With r²SCAN+U, we obtain for La6MoO12 (space group No. 148) a bulk modulus of 131 GPa.
Calculations on N16Ti15Zn (space group No. 229) with r2SCAN yield a bulk modulus of 290 GPa.
Calculations on LuN (space group Fm-3m) with r2SCAN yield a bulk modulus of 186 GPa.
With r2SCAN, we obtain for Co2FeSn3 (space group No. 65) a bulk modulus of 118 GPa.
With r2SCAN, we obtain for Cu4MgY (space group No. 216) a bulk modulus of 103 GPa.
With r2SCAN, we obtain for CuIn3P2Te2 (space group No. 35) a bulk modulus of 56 GPa.
Calculations on BCsLi2S3 (space group No. 62) with r²SCAN+rVV10 yield a bulk modulus of 26 GPa.
With r2SCAN, we obtain for NbOSc3 (space group No. 221) a bulk modulus of 106 GPa.
Calculations on rock-salt TiN (space group Fm-3m) with r²SCAN+rVV10 yield a bulk modulus of 303 GPa. Experimentally, it has a bulk modulus of 318 GPa (rock-salt).
Calculations on Bi5O12Os2 (space group No. 12) with r2SCAN yield a bulk modulus of 101 GPa.
Calculations on Co3Mn2Si (space group No. 65) with r2SCAN yield a bulk modulus of 210 GPa.
Calculations on La2MgIrO6 (space group P21/c) with PBEsol yield a bulk modulus of 159 GPa.
Calculations on Mo2O11Ta2 (space group No. 166) with r²SCAN+D4 yield a bulk modulus of 53 GPa.
Calculations on ThFe3Al2 (space group P6/mmm) with r2SCAN yield a bulk modulus of 108 GPa.
With r2SCAN, we obtain for BC2Sc2 (space group No. 139) a bulk modulus of 147 GPa.
Calculations on La2NiP (space group No. 63) with r²SCAN+rVV10 yield a bulk modulus of 58 GPa.
With r²SCAN+rVV10, we obtain for S6Sc4Tl (space group No. 63) a bulk modulus of 69 GPa.
With r2SCAN, we obtain for Cu3Li4Ni3O16Te2 (space group No. 8) a bulk modulus of 144 GPa.
With r2SCAN, we obtain for Cu4Ge2Y (space group No. 136) a bulk modulus of 120 GPa.
With r2SCAN, we obtain for Rh2Si2Y (space group No. 139) a bulk modulus of 165 GPa.
Calculations on CrVO3 (space group R3c) with r²SCAN+U+rVV10 yield a bulk modulus of 233 GPa.
With r²SCAN+rVV10, we obtain for Au2Ba3 (space group No. 148) a bulk modulus of 25 GPa.
With r2SCAN, we obtain for In7Pt2Zr (space group No. 139) a bulk modulus of 97 GPa.
Calculations on WMo3 (space group Fm-3m) with r2SCAN yield a bulk modulus of 285 GPa.